With HSE06, we obtain for tetragonal Eu$_{3}$Mg$_{4}$Y (#123) a minimum optical phonon frequency ω$_{min}$ at the Γ point (imaginary modes negative) of 44.88 cm-1.
With LDA, we obtain for orthorhombic CH$_{4}$N$_{2}$O (#18) (at 2 GPa) a minimum optical phonon frequency ω$_{min}$ at the Γ point (imaginary modes negative) of 124.5 cm-1.
With rVV10, we obtain for monoclinic Sn$_{4}$Se$_{5}$S$_{3}$ (#6) a minimum optical phonon frequency ω$_{min}$ at the Γ point (imaginary modes negative) of 23.95 cm-1.
Calculations on triclinic C$_{4}$H$_{5}$BrN$_{2}$O (#2) (at 2 GPa) with rVV10 yield a minimum optical phonon frequency ω$_{min}$ at the Γ point (imaginary modes negative) of 44.91 cm-1.
Calculations on tetragonal Pt$_{4}$Ni$_{5}$ (#87) with EAM (force field) yield a minimum optical phonon frequency ω$_{min}$ at the Γ point (imaginary modes negative) of -33.85 cm-1.
With HISS, we obtain for orthorhombic HfWTi$_{2}$Si$_{4}$ (#25) a minimum optical phonon frequency ω$_{min}$ at the Γ point (imaginary modes negative) of 59.82 cm-1.
Calculations on hexagonal Cu$_{4}$AlGaO$_{7}$ (#194) with SevenNet-0 (machine-learned potential) yield a minimum optical phonon frequency ω$_{min}$ at the Γ point (imaginary modes negative) of 14.38 cm-1.
Calculations on hexagonal Zn$_{4}$ScGaO$_{7}$ (#194) with PBEsol yield a minimum optical phonon frequency ω$_{min}$ at the Γ point (imaginary modes negative) of 34.95 cm-1.
Calculations on Ti6InGaN2 (P4/mmm) with PET-OMAD-S (machine-learned potential) yield a minimum optical phonon frequency ω$_{min}$ at the Γ point (imaginary modes negative) of 120.2 cm-1.
With HSE06, we obtain for cubic perovskite NaNbO$_{3}$ (at 4 GPa) a minimum optical phonon frequency ω$_{min}$ at the Γ point (imaginary modes negative) of -181.1 cm-1.
Calculations on rhombohedral GdYP$_{2}$ (#166) with PET-OMat-S (machine-learned potential) yield a minimum optical phonon frequency ω$_{min}$ at the Γ point (imaginary modes negative) of 112.5 cm-1.
Calculations on tetragonal ScIrCoB$_{2}$ (#119) with MACE-MPA-0 (machine-learned potential) yield a minimum optical phonon frequency ω$_{min}$ at the Γ point (imaginary modes negative) of 151.6 cm-1.
With PET-OMat-S (machine-learned potential), we obtain for monoclinic ZrTa$_{2}$Mo$_{2}$C$_{5}$ (#12) a minimum optical phonon frequency ω$_{min}$ at the Γ point (imaginary modes negative) of 100.4 cm-1.
Calculations on hcp Mg (#194) (+2% biaxial strain in the (0001) plane) with EAM (force field) yield a minimum optical phonon frequency ω$_{min}$ at the Γ point (imaginary modes negative) of 156.6 cm-1.
With optB88-vdW, we obtain for tetragonal SrCu$_{2}$S$_{2}$ (#139) a minimum optical phonon frequency ω$_{min}$ at the Γ point (imaginary modes negative) of 86.13 cm-1.
Calculations on orthorhombic BaYGe$_{2}$ (#63) with PET-OMat-S (machine-learned potential) yield a minimum optical phonon frequency ω$_{min}$ at the Γ point (imaginary modes negative) of 61.29 cm-1.